Calculated properties

Calculations on tetragonal H2Li2Pd (I4/mmm, no. 139) (r2SCAN structure) with LAK yield a mean Fermi velocity v_F of 7.51 ×10⁵ m/s.
Calculations on tetragonal CdHf2 (I4/mmm, no. 139) (r2SCAN structure) with r2SCAN + spin-orbit coupling yield a mean Fermi velocity v_F of 4.62 ×10⁵ m/s.
With LAK, we obtain for hexagonal HgSnSr (P6_3mc, no. 186) (r2SCAN structure) (remark: its Fermi surface is small, so slight doping could change this greatly) a mean Fermi velocity v_F of 6.45 ×10⁵ m/s.
Calculations on Y3Os (Pnma) (r2SCAN structure, axes c < a < b) with LAK yield a mean Fermi velocity v_F of 2.61 ×10⁵ m/s.
With LAK, we obtain for CsCl-type CdSc (r2SCAN structure) a mean Fermi velocity v_F of 4.90 ×10⁵ m/s.
Calculations on hexagonal GaMgY (P-62m, no. 189) (r2SCAN structure) with PBEsol yield a mean Fermi velocity v_F of 3.93 ×10⁵ m/s.
With r2SCAN, we obtain for orthorhombic C4NiSc3 (Immm, no. 71) (r2SCAN structure, axes a < b < c) a mean Fermi velocity v_F of 3.97 ×10⁵ m/s.
Calculations on tetragonal BaGe3Pt (I4mm, no. 107) (r2SCAN structure) with LAK yield a mean Fermi velocity v_F of 8.17 ×10⁵ m/s.
With PBEsol, we obtain for B13C2 (R-3m) (r2SCAN structure) a mean Fermi velocity v_F of 3.68 ×10⁵ m/s.
With r2SCAN + spin-orbit coupling, we obtain for LuOs2 (P63/mmc) (r2SCAN structure) a mean Fermi velocity v_F of 2.84 ×10⁵ m/s.
With HSE06, we obtain for monoclinic Cu2Sn2Sr (C2/m, no. 12) (r2SCAN structure, axes b < c < a) a mean Fermi velocity v_F of 8.82 ×10⁵ m/s.
Calculations on CsCl-type OsTi (r2SCAN structure) with r2SCAN + spin-orbit coupling yield a mean Fermi velocity v_F of 7.33 ×10⁵ m/s.
Calculations on hexagonal Ga3LaPd2 (P6/mmm, no. 191) (r2SCAN structure) with HSE06 yield a mean Fermi velocity v_F of 9.16 ×10⁵ m/s.
Calculations on orthorhombic Au2Lu5Te2 (Cmce, no. 64) (r2SCAN structure, axes b < c < a) with HSE06 (remark: without dispersion, so weakly bound layers or chains may lie too far apart) yield a mean Fermi velocity v_F of 2.38 ×10⁵ m/s.
Calculations on hexagonal AlMgY (P-62m, no. 189) (r2SCAN structure) with r2SCAN yield a mean Fermi velocity v_F of 4.48 ×10⁵ m/s.
Calculations on cubic CdLi2Pb (F-43m, no. 216) (r2SCAN structure) with r2SCAN + spin-orbit coupling (remark: the lattice has imaginary phonons at 295 K in one or more functionals) yield a mean Fermi velocity v_F of 7.35 ×10⁵ m/s.
Calculations on HfCuGe2 (P4/nmm) (r2SCAN structure) with r2SCAN yield a mean Fermi velocity v_F of 6.71 ×10⁵ m/s.
Calculations on orthorhombic AsCV3 (Cmcm, no. 63) (r2SCAN structure, axes a < c < b) with r2SCAN + spin-orbit coupling yield a mean Fermi velocity v_F of 3.06 ×10⁵ m/s.
Calculations on A15 SbTa3 (r2SCAN structure) with LAK yield a mean Fermi velocity v_F of 4.07 ×10⁵ m/s.
With r2SCAN, we obtain for hexagonal N6Ta5 (P6_3/mcm, no. 193) (r2SCAN structure) a mean Fermi velocity v_F of 3.42 ×10⁵ m/s.
Calculations on hexagonal MgNi6Si6 (P6/mmm, no. 191) (r2SCAN structure) with PBEsol yield a mean Fermi velocity v_F of 4.74 ×10⁵ m/s.
Calculations on Hf2Pd (Fd-3m) (r2SCAN structure) with LAK (remark: it has a gap, or nearly one, in some functional, so may be no metal) yield a mean Fermi velocity v_F of 1.41 ×10⁵ m/s.
Calculations on orthorhombic CdPt2Sr2 (Immm, no. 71) (r2SCAN structure, axes a < b < c) with LAK yield a mean Fermi velocity v_F of 7.19 ×10⁵ m/s.
With r2SCAN, we obtain for tetragonal B2Co2La (I4/mmm, no. 139) (r2SCAN structure) a mean Fermi velocity v_F of 4.39 ×10⁵ m/s.